Calculated properties

crystal, space group, case, theory, remark, result
NH₃ adsorbed on the Rh(111) surface, -, -, RPBE//rev-vdW-DF2, the same calculation in rev-vdW-DF2 missed its lab check, "adsorption energy, with more negative values meaning stronger binding -0.59 eV"
the aqueous cleavage of the Si-O bond of SiF3-OSi(OH)F2 (a cluster model of SiO2) by water, -, "3 further explicit waters, in pure water, associative path", ωB97M-V/C-PCM//B3LYP-D4, this method missed its lab check, "reactant-complex free energy at 25 °C, referenced to the free reactants 14.6 kJ mol⁻¹; ΔG of the first intermediate (adduct) vs. separated reactants at 25 °C 3.2 kJ mol⁻¹; Gibbs free energy of the second transition state (H transfer) relative to the separated reactants at 25 °C 12.2 kJ mol⁻¹; Gibbs free energy of the second intermediate (adduct) relative to the separated reactants at 25 °C 7.5 kJ mol⁻¹; G_rel of the 3rd TS (Si–O bond scission with H transfer, T = 25 °C, zero at isolated reactants) 24.3 kJ mol⁻¹; ΔG of the product complex vs. separated reactants (25 °C) 22.9 kJ mol⁻¹"
baddeleyite-type TiO2 with 2 Hf for Ti in 8 formula units, -, "P1, one SQS, σij = 0", r2SCAN+rVV10, not checked against measurements; the baddeleyite-type cell's phonons weren't tested, smallest unit-cell parameter 4.868 Å; intermediate unit-cell dimension 4.948 Å; longest cell parameter 5.086 Å; formula-unit volume 30.21 Å^3; maximum displacement from an ideal lattice site 0.11 Å
diamond cubic Si, Fd-3m, "B on Si's site next to interstitial C, charge 0, C2v symmetry, local vibrational mode: the 2nd highest of 4", r²SCAN, -, kinetic energy distribution (KED) fraction for the C atom in the defect 0.80; kinetic energy fraction of the mode localized on the larger contributor of the 2 Si neighbors at 1.87 Å from the defect C 0.10; lower of the kinetic energy distribution (KED) fractions for the 2 silicon atoms 1.87 Å from the defect's carbon 0.10; angle between ⟨110⟩ and the displacement of the defect C atom 0 deg
hydroxylated m-HfO₂(1̄11) with terminal and bridging OH coverages of 2.3 and 2.3 nm⁻², -, "surface Hf atom (bonded to 6 O, and to N of the adsorbate; 1.5 Å below the adsorbate-free surface's top heavy atom) beside intact adsorbed HfCp(NMe2)3, adsorbate coverage of 0.76 per nm²", r2SCAN+rVV10, -, Hf-O bond length (min) 2.07 Å; largest bonded Hf–O distance 2.23 Å; d(Hf–N_ads) 2.40 Å
substitutional B at the Zr site 1.1 Å below the Si-terminated ZrSi₂(021) surface, -, "axes c < a < b, B relaxes off the site", RPBE on rescaled rev-vdW-DF2 geometries, "the same calculation in rev-vdW-DF2 missed its lab check on pure metals; metastable, as a structure with a displaced host atom lies over 1 eV lower; reference state: a host atom moved far off its site; reference state: metastable, as the impurity lies lower away from the site", energy change on moving the impurity to this site from an equivalent site 4.6 Å below the surface -0.95 eV
a-Ga-Zn-O (cation ratio Ga:Zn = 1:1), -, "O atom (bonded to 2 Ga and 2 Zn; 2.77 Å from the defect) at an O vacancy holding one H (charge -1; as H on metal; the missing O was bonded to 2 Ga and 2 Zn; nearest metals Ga at 1.3 Å, Zn at 1.8 Å, Zn at 2.1 Å, Zn at 3.2 Å and Zn at 3.4 Å)", r²SCAN, "not checked against measurements; a learned potential made the glass; metals trap two of the electrons, and in HSE06 such forms are almost never as stable as charge +1; without the cell's charged background, about 0.2 eV higher per unit of positive charge; with the core hole its sign may differ", "initial-state O 1s core-level binding energy shift relative to the O average in the defect-free film 0.29 eV; ΔEB(O 1s, initial state) with respect to the same site in the defect-free cell 0.15 eV"
the reaction cyclo[CCH(O)CH2CH2CCHCH2CH2]* + O* → cyclo[CCH(O)CH2CH2CCHCH2CH]* + OH* on Ir(111), -, -, r2SCAN+rVV10//rev-vdW-DF2, the same calculation in rev-vdW-DF2 missed its lab check, activation barrier with respect to the separately adsorbed reactants 1.04 eV
isolated neutral Co–Cs atom pair, -, "lowest-energy state found, μ > 0 for Cs(δ+) polarity", scalar-relativistic r2SCAN, -, electric dipole moment at an internuclear distance of 2.2 Å 6.61 D; electric dipole moment at an internuclear distance of 2.4 Å 7.12 D
a-In-Zn-O (cation ratio In:Zn = 5:1), -, "O atom (bonded to 3 In; to 4 In without the defect; 3.75 Å from the defect) at an O vacancy (charge +2; the missing O was bonded to 3 In and 1 Zn; nearest metals Zn at 2.5 Å, In at 2.6 Å, In at 2.7 Å, In at 2.7 Å and In at 3.0 Å)", r²SCAN, such values missed their lab check; a learned potential made the glass, ¹⁷O quadrupolar coupling constant C_Q 4.33 MHz; EFG asymmetry parameter η 0.28
HfZrO₄, No. 7, "Coᵢ, ordered alloy, lowest-energy configuration along the migration path", HSE, a rival form or path lies close; the supercell may bias an open shell's anisotropy; not checked against measurements, "lowest principal elastic dipole moment at charge +3 and EF = Ev (positive sign: defect expands the lattice) 11.4 eV; intermediate principal value of the force dipole tensor (elastic dipole, positive for dilation of the crystal) in the +3 charge state, EF at the valence band top 15.6 eV; P1 in the +3 charge state for EF = Ev (elastic dipole principal values ordered P1 ≥ P2 ≥ P3, positive for dilatation of the crystal) 37.3 eV"
the transition state for diffusion of N into the Si-terminated MnP-type RhSi(011) surface, -, "axes b < a < c, 1.3 N atoms/nm², between its most stable site on the surface and that up to 2.15 Å deep", rev-vdW-DF2, -, "frozen-host vibration frequency of the nitrogen atom for the softer of its two modes transverse to the path 424 cm^-1; N vibrational frequency (higher of two transverse modes, frozen lattice) 775 cm^-1"